- In6P5As (Pmm2), neutral In vacancy (site 2 of 4), 24-atom cell, from the pure elements: DFT (r2SCAN) formation energy 4.78 eV
- NiSb2 (Pa-3), neutral B interstitial, 24-atom cell, Ni-rich: DFT (LDA) (remark: doubtful: it includes the strain energy of another functional's geometry) formation energy 1.48 eV
- Cs2Li2HfSe4 (C222), neutral O interstitial, 36-atom cell, from the pure elements: hybrid DFT (HSE06) formation energy -1.18 eV
- Sc₃P (Pnma), point defect V_P (q = 0), Sc-rich environment, 32 atoms per supercell: DFT-PBEsol formation energy 0.89 eV
- Hf3Zr3CN5 (P3m1), neutral Hf vacancy (site 1 of 3), 36-atom cell, from the pure elements: rev-vdW-DF2 (remark: doubtful: it includes the strain energy of another functional's geometry) formation energy 3.57 eV
- Fe7Co (R-3m), neutral Fe vacancy (site 4 of 4), 32-atom cell, Co-rich: DFT (r2SCAN) formation energy 1.99 eV
- BaO2F (R3m), neutral F interstitial, 32-atom cell, from the pure elements: MS-B86bl (remark: doubtful: it includes the strain energy of another functional's geometry) formation energy -1.38 eV
- Cu₁₄ZnGe (Amm2), point defect V_Cu (q = 0) (site 2 of 7), relative to the pure elements, supercell of 48 atoms: PET-OMat-S (machine-learned potential) formation energy 1.13 eV
- ordered In₀.₁₂₅Ga₀.₃₇₅Al₀.₅As (C2), point defect Al_Ga (q = 0) (site 1 of 2), relative to the pure elements, supercell of 32 atoms: hybrid DFT (HSE06) (remark: doubtful: it includes the strain energy of another functional's geometry) formation energy -0.35 eV
- Be₄B (P4/nmm), point defect V_Be (q = 0) (11-fold site), B-rich environment, 40 atoms per supercell: MS-B86bl (remark: doubtful) formation energy 0.90 eV
- RbSnBi (P6₃mc), point defect V_Sn (q = 0), relative to the pure elements, supercell of 24 atoms: AM05 (remark: doubtful: it includes the strain energy of another functional's geometry) formation energy 1.25 eV
- BaCuO2 (P3121), neutral O vacancy, 36-atom cell, from the pure elements: SevenNet-0 (machine-learned potential) formation energy 1.80 eV